Simulation summary

## TaVPd [P4mm], 1:1 superlattice
PET-OMat-S (machine-learned potential) results
cell volume per atom: 15.7 Å³ per atom

## Fe3Al [Pm-3n]
DFT-LDA results
cell volume per atom: 11.1 Å³ per atom